Computed values

Mo₂W₃Nb₂ [R3̄m, no. 166], V(W)⁰ defect (next to 6 Mo and 2 W), 28 atoms per supercell, pure elements as reference by SevenNet-0 (machine-learned potential) -> defect formation energy 3.37 eV
Zn₃Sr(100) surface [Pmmn, no. 59], t_film = 6.4 Å by hybrid DFT (HSE06) (remark: doubtful: it includes the strain energy of another functional's geometry) -> E_surf 0.71 J/m2
La₆GeSe₅(010) surface [C2/m, no. 12], t_film = 6.4 Å by r2SCAN+SOC -> D(E) averaged from about 0.2 eV below to about 0.2 eV above EF 0.393 states/eV per atom
NiPt₂Ti₃Si₃ [P3m1, no. 156], Co(Pt) defect (site 1 of 2), 1 out of 8 by DFT (PBEsol) -> calculated largest gap near EF 0.884 eV, calculated E_LUMO − E_HOMO 0.000 eV
SnNi₅As₂(001) surface [Immm, no. 71], t_film = 16.7 Å by WC (remark: doubtful: it includes the strain energy of another functional's geometry) -> E_surf 1.42 J/m2
Ag₃Pt [Pm3̄m, no. 221] by DFT (LDA) -> D(E) averaged from about 0.4 eV below to about 0.4 eV above EF 0.353 states/eV per atom
Ba4PbAt4, (001) film, about 11 Å thick (on the ordered crystal's own axes), with Cl for the outermost At by hybrid DFT (HSE06) -> calculated energy band gap 0.98 eV
ZnNiLa₂O₆(112̄0) surface [R3̄, no. 148], t_film = 11.0 Å by DFT (LDA) -> electron affinity 5.88 eV
Al₈Ga₃La₃ [Immm, no. 71], Sn(Ga) defect (10-fold site), 1 out of 9 by hybrid DFT (HSE06) -> D(E) averaged from about 0.4 eV below to about 0.4 eV above EF 0.298 states/eV per atom
Bi₂CaO₄(001) surface [C2/m, no. 12], t_film = 12.2 Å by DFT (r2SCAN) -> ionisation energy 5.80 eV
Al₃Zr₁₂Sc [P4/mmm, no. 123], Al(Zr)⁰ defect (site 2 of 5), 32 atoms per supercell, pure elements as reference by hybrid DFT (HSE06) (remark: doubtful: it includes the strain energy of another functional's geometry) -> defect formation energy -0.81 eV
RuSrTeO₆ [P312, no. 149], N(O) defect, 1 out of 18 by PBE0 -> calculated largest gap near EF 2.510 eV, calculated E_LUMO − E_HOMO 2.510 eV, total spin magnetic moment of the cell 5 μB, highest spin moment of any atom 1.333 μB
Ga2NAs [R3m], (11-20) surface, 7.2 Å film by DFT (PBEsol) -> ionisation energy 4.92 eV
Al₈C₂S₅O₃ [P1, no. 1] by DFT (r2SCAN) (remark: doubtful: the cell and its end members may not have kept one structure) -> excess enthalpy over a mechanical mixture of Cmc21 Al₄CO₄ and Cmc21 Al₄CS₄ 81.30 meV/atom
AgCl [R3m, no. 160] by DFT (r2SCAN) -> unit cell dimension a 4.274 Å, lattice constant c 30.53 Å
FeNb₆As₂(101̄0) surface [P6̄2m, no. 189], t_film = 18.3 Å by optB88-vdW (remark: doubtful: it includes the strain energy of another functional's geometry) -> E_surf 1.79 J/m2